Within r2SCAN+rVV10, the tetragonal polymorph of Hf$_{0.5}$Zr$_{0.5}$O$_{2}$ (P42/nmc) (coherent with the (011) plane of the polar phase at -2% biaxial strain, in its own most stable orientation, one SQS supercell (Hf$_{16}$Zr$_{16}$O$_{64}$)) is found to have an average QTAIM atomic charge of Hf of 2.74 e, an average QTAIM atomic charge of Zr of 2.70 e and an average QTAIM atomic charge of O of -1.36 e.

the tetragonal polymorph of HfO$_{2}$ (P42/nmc) (in-plane lattice fixed to the polar phase's (011) plane at +2% biaxial strain, most stable orientation of this phase) was studied in r2SCAN+rVV10 (remark: the tetragonal cell is distorted, and is tetragonal only on average), where its average QTAIM atomic charge of Hf equals 2.73 e and its average QTAIM atomic charge of O equals -1.37 e.